formula	symmetry	functional	remark	absorption threshold for vertical transitions at α = 1 μm⁻¹ [eV]	calculated E_onset − Eg [eV]	absorption threshold for vertical transitions at α = 10 μm⁻¹ [eV]	direct optical absorption coefficient α at λ = 589 nm [per μm]	photovoltaic efficiency limit of a 0.5 μm film from direct optical transitions [%]
Na2BaH4	Cmcm	r²SCAN+rVV10 shifted to the HSE06 gap	-	3.93	0.01	4.84	0.00	0.1
PbZrO3	Imma	r²SCAN shifted to the HSE06 gap	-	3.35	0.22	4.45	0.00	1.7
Rb2U2O7	P21/c	r²SCAN shifted to the HSE06 gap	-	3.85	0.21	4.17	0.00	0.3
K3PrNd2S6	C2/m	r²SCAN+rVV10 shifted to the HSE06 gap	4f levels left out	3.59	0.46	3.69	0.00	0.8
Cs3K3HgCl8	R-3m	r²SCAN+rVV10 shifted to the HSE06 gap	-	4.64	0.51	5.05	0.00	0.0
α-RbN3	-	r²SCAN shifted to the HSE06 gap	-	5.83	0.29	5.96	0.00	0.0
SrGeN2	Pbca	r²SCAN shifted to the HSE06 gap	-	4.04	0.16	4.87	0.00	0.0
K2LiRhCl6	P-3m1	r²SCAN+rVV10 shifted to the HSE06 gap	-	3.55	0.25	4.73	0.00	1.1